Simulation summary

[PBEsol ΔSCF on r2SCAN+rVV10 geometries] hydroxylated (-111) surface of monoclinic HfO2 with 2.3 terminal and 2.3 bridging OH groups per nm², surface Hf atom (bonded to 6 O, and to Br of the adsorbate; 2.0 Å below the adsorbate-free surface's top heavy atom) beside reacted HBr (split into Br (on Hf) and H (on O)), at a coverage of 0.76/nm² (remark: its lab check passed, but had no case like this; other products may be lower; less sure for a transition metal in a compound): core-level Hf 4f7/2 binding-energy shift (relative to the substrate's own line) = 0.13 eV